Calculated properties

- trigonal Ga1 N2 Sc1 (P3m1): DFT (PBEsol) C13 119.6 GPa, C33 192.8 GPa, C44 54.17 GPa, VRH Poisson's ratio 0.336, isotropic aggregate VP 7.111 km/s, polycrystalline transverse sound velocity 3.537 km/s
- hexagonal Ge1 Si1 W2 (P-6m2): DFT (PBEsol) C13 196.9 GPa, C33 409.0 GPa, C44 206.2 GPa, intraband plasma frequency ωp (isotropic average) 3.733 eV, free-carrier plasma energy in the ab plane 3.292 eV, c-axis Drude plasma frequency 4.486 eV